Calculated properties

r²SCAN+U predicts that MnFeO2 (C2/m) has a formation energy of -1.7 eV atom⁻¹. r²SCAN predicts that Ga5C (I-4m2) has a magnetization M of 0.0 μ_B/atom. r²SCAN predicts that N2 S1 Ti2(01-12) (P-3m1) has a surface energy γ of 0.8 J m-2. r²SCAN gives scandium borate (P21) a magnetization M of 0.0 μ_B/atom.